Calculated properties

Crystal, System, Functional, Remark, Reaction energy with each species adsorbed separately [eV]
surface step HCOOH* → HCO* + OH* on Ir (111) precovered by 1.2 (EtCp) per nm², lateral cell area: 1.61 nm², RPBE//rev-vdW-DF2, not checked against measurements, 0.26
the reaction Al(N(CH3)2)2* + ZrI4* → Al(N(CH3)2)2I* + ZrI3* on Al-terminated D023-ZrAl3(110), -, optB88-vdW//rev-vdW-DF2, this method puts whole depositions too far uphill, 0.10
the reaction N2H4* → NH2NH* + H* on Ru(10-15) precovered with 1.2 dmbd per nm², "1.69 nm² cell, dmbd: 2,3-dimethylbutadiene", optB88-vdW//rev-vdW-DF2, not checked against measurements, -0.52
the reaction Si3H8* → SiH3SiH2SiH2* + H* on Si-terminated MnP-type RhSi(011) (axes b < a < c) precovered with 12.6 Si per nm², 1.58 nm² cell, optB88-vdW//rev-vdW-DF2, not checked against measurements; the search may have missed a lower arrangement of the layer, -0.73